Calculated properties

| Compound | Symmetry | System | Method | Remark | Highest phonon wavenumber at q = 0 (without LO–TO splitting) [cm-1] |
|---|---|---|---|---|---|
| TaPt | Cmcm | ε<sub>biax</sub> = -3% in the (010) plane | HSE06 | without LO-TO splitting | 212 |
| Ag<sub>2</sub>HfWO<sub>6</sub> | R-3 | same cell size and shape as Na<sub>2</sub>HfWO<sub>6</sub> | r2SCAN | without LO-TO splitting | 928 |
| BeZn<sub>3</sub>O<sub>4</sub> | I-42m | under 5 GPa pressure | SevenNet-0 (machine-learned potential) | without LO-TO splitting | 675 |
| BaAlAuGa<sub>2</sub> | Imm2 | - | PBEsol | without LO-TO splitting | 247 |
| NbPt | Amm2 | - | HSE06 | without LO-TO splitting | 216 |
| CaLa<sub>2</sub>PtO | P4/mmm | - | PBEsol | without LO-TO splitting | 470 |
| Ba<sub>4</sub>BiAsO<sub>8</sub> | Cmmm | - | PBEsol | without LO-TO splitting | 651 |
| CsMgCuSe<sub>2</sub> | Cmme | - | PET-OMat-S (machine-learned potential) | without LO-TO splitting | 321 |
| Rn | P63/mmc | at 3 GPa | PET-MAD-S 1.6+D3(BJ) (machine-learned potential) | without LO-TO splitting | 73 |
| GeSe<sub>2</sub> | P6<sub>3</sub>mc | - | optB88-vdW | without LO-TO splitting | 262 |
| CaSc<sub>2</sub>O<sub>4</sub> | Fd-3m | - | SevenNet-l3i5+D3(BJ) (machine-learned potential) | without LO-TO splitting | 612 |
| SrThI<sub>6</sub> | R-3 | - | PBEsol | without LO-TO splitting | 140 |
| MgCdZnS3 | R3m | +1% uniaxial strain along [11-20] | PBEsol | without LO-TO splitting | 358 |
| LiVCoAl | F-43m | -2.4% biaxial strain in the (001) plane | HSE06 | without LO-TO splitting | 564 |
| Pd7In | I4/mmm | - | HSE06 | without LO-TO splitting | 205 |
| RbSrBi | P4/nmm | - | r2SCAN | without LO-TO splitting | 130 |